Calculated properties

r2SCAN meta-GGA gives a sheet of ScFeCl6 (remark: doubtful: the cell and its end members may not have kept one structure) an energy of mixing from ScCl3 and FeCl3 as such sheets of 8.544 meV/atom.